Simulation summary

YMgAu2 (space group Fm-3m), (110) surface, ending in YMgAu2 over YMgAu2
functional: DFT-r2SCAN
work function: 3.44 eV

TaMo5 (space group C2/m), (001) surface, ending in Mo over Mo, Mo and Ta
functional: DFT-r2SCAN
work function: 3.83 eV

(001)-oriented Y4ScRh5 surface (space group P4/mmm), half a plane of Y termination above Rh, Y, Rh and Sc
functional: DFT-r2SCAN
work function: 2.29 eV

(110)-oriented Gd5Au2Sb surface (space group I4/mcm), 2 Gd termination above Au
functional: DFT-r2SCAN
work function: 3.07 eV

Pd3Se2 (space group R32), (11-20) surface, ending in 2 Se over 2 Pd
functional: DFT-r2SCAN
work function: 5.47 eV

A15 Zr3Au (space group Pm-3n), (110) surface, ending in half a plane of Au over Zr
functional: DFT-r2SCAN
work function: 3.85 eV

(10-10)-oriented HfPdGa surface (space group P-62c), half a plane of Ga termination above 2 Pd
functional: DFT-r2SCAN
work function: 4.52 eV

(001)-oriented Sc2Mg2Ag surface (space group I4/mmm), Mg termination above Sc
functional: DFT-r2SCAN
work function: 3.24 eV